Simulation summary

Formula, Space group, Method, Result
CrCsAs2O7, P21/c, r²SCAN+U, average atomic basin volume of cesium from Bader analysis 33.7 Å^3; average atomic basin volume of chromium from Bader analysis 7.8 Å^3; average atomic basin volume of arsenic from Bader analysis 7.9 Å^3; average atomic basin volume of oxygen from Bader analysis 15.5 Å^3
Ca2TlNaF8, Pmmm, DFT (r2SCAN), mean Bader effective charge Q_B of Na 0.91 e; mean Bader effective charge Q_B of Tl 1.97 e; mean Bader effective charge Q_B of Ca 1.69 e; mean Bader effective charge Q_B of F -0.78 e
CaMn2(P2O7)2, P1, r²SCAN+U, hole effective mass along the a axis 2.5 m0
LaNiAs2, Cmcm, DFT (r2SCAN), imaginary dielectric function ε_2 (interband only) at 0.5 eV 40; imaginary dielectric function ε_2 (interband only) at 0.75 eV 27; imaginary dielectric function ε_2 (interband only) at 1 eV 23; imaginary dielectric function ε_2 (interband only) at 1.25 eV 19; imaginary dielectric function ε_2 (interband only) at 1.5 eV 18; imaginary dielectric function ε_2 (interband only) at 2 eV 18
Mn6ScGe6, Immm, DFT (r2SCAN), Sc magnetic moment -0.32 μB
Ni9Sr2Ge, Cmmm, DFT (r2SCAN), Ni 3d orbital occupancy per atom 8.9; centroid of the occupied Ni 3d PDOS (E_F = 0) -1.73 eV; Ge 4s orbital occupancy per atom 1.5; centroid of the occupied Ge 4s PDOS (E_F = 0) -9.44 eV; Ge 4p orbital occupancy per atom 3.3; centroid of the occupied Ge 4p PDOS (E_F = 0) -3.86 eV
Ti2CoS4, C2/m, DFT (r2SCAN), G-modulus 60.4 GPa; elastic modulus (E) 146 GPa; Poisson's ratio σ 0.21; ρ 4.12 g/cm³; modulus of hydrostatic compression 82.2 GPa; universal anisotropy index A^U 0.23
MoTiLiO4, Cmcm, r²SCAN+U shifted to the HSE06 gap, direct optical absorption onset E_onset at 1 μm⁻¹ 3.09 eV; calculated absorption onset relative to the band gap 0.15 eV; direct optical absorption onset E_onset at 10 μm⁻¹ 3.22 eV; optical absorption coefficient for vertical transitions at a wavelength of 589 nm 0.00 per μm; ideal solar conversion efficiency of a 0.5 micron thick PV cell without phonon-assisted absorption 3.6 %
PuInSrBr6, P-31c, r²SCAN+rVV10 shifted to the HSE06 gap, calculated absorption onset relative to the band gap 0.21 eV; direct optical absorption onset E_onset at 10 μm⁻¹ 4.97 eV; optical absorption coefficient for vertical transitions at a wavelength of 589 nm 0.00 per μm; ideal solar conversion efficiency of a 0.5 micron thick PV cell without phonon-assisted absorption 4.5 %
ScCo4Ge2, P42/mnm, DFT (r2SCAN), principal component of the electric field gradient at the scandium site 1.99 ×10²¹ V/m²; EFG asymmetry (Sc) 0.45; Sc quadrupolar coupling magnitude 10.6 MHz; highest pure quadrupole resonance frequency of scandium 2.22 MHz; principal component of the electric field gradient at the cobalt site 1.99 ×10²¹ V/m²; EFG asymmetry (Co) 0.32
C30H34, P-1, r²SCAN+rVV10, formation enthalpy -0.07 eV per atom
Sr3ScHf2O9, P-3m1, DFT (r2SCAN), net magnetization 0.07 μB/atom
UYbBa2O6, P-1, r²SCAN+U, E_hull 0.0 meV/atom; ρ 8.01 g/cm³
Al2V3C, P4132, DFT (r2SCAN), bulk modulus B_0 200 GPa
Al2NiZr, Pnma, DFT (r2SCAN), electronic DOS at the Fermi energy 0.30 per eV per atom
MnHPO3, P21/c, r²SCAN+U, single-crystal elastic constant C44 26.0 GPa; single-crystal elastic constant C55 27.8 GPa; single-crystal elastic constant C66 32.4 GPa; single-crystal elastic constant C15 -0.5 GPa; single-crystal elastic constant C25 -3.0 GPa; single-crystal elastic constant C35 -2.5 GPa